monoclinic C<sub>5</sub>H<sub>5</sub>FBrN (space group P2<sub>1</sub>/m) by rVV10 (remark: doubtful) -> harmonic average of the effective mass of holes over crystal directions 2.329 m₀
CS14 (space group R-3m) by rVV10 -> harmonic average of the effective mass of holes over crystal directions 2.920 m₀
tetragonal Cd<sub>3</sub>MgTe<sub>4</sub> (space group P-4m2), same cell size and shape as MgZn<sub>3</sub>Te<sub>4</sub> by r2SCANh -> calculated E<sub>g</sub>^dir 2.688 eV
Co3CuInBi (space group P3m1) by PBEsol -> formation energy per atom 0.29 eV atom⁻¹
Ti2Al7 (space group Fmmm) by EAM (force field) (remark: without LO-TO splitting) -> highest phonon wavenumber at q = 0 (without LO–TO splitting) 375 cm⁻¹
trigonal NbTiHf<sub>4</sub>N<sub>6</sub> (space group P3m1) by PET-OMat-S (machine-learned potential) -> formation energy per atom -1.66 eV atom⁻¹
monoclinic Co<sub>7</sub>Ti<sub>3</sub> (space group C2/m) by r²SCAN -> N(E) within ~0.2 eV of E<sub>F</sub> 0.837 states/eV per atom
L10 AuFe by PBEsol -> formation energy per atom 0.18 eV atom⁻¹